Calculated properties

| Compound | Symmetry | System | Theory | Remark | M_tot per cell [Bohr magnetons] | Largest local spin magnetic moment μ_spin [Bohr magnetons] |
|---|---|---|---|---|---|---|
| La₂FeAlO₆ | #148 | magnesium incorporated on the iron sublattice, substitution level 1/4 | PW91 | doubtful: the moment doesn't fit the electron count, so bands are partly filled on this k-mesh | 10.76 | 2.925 |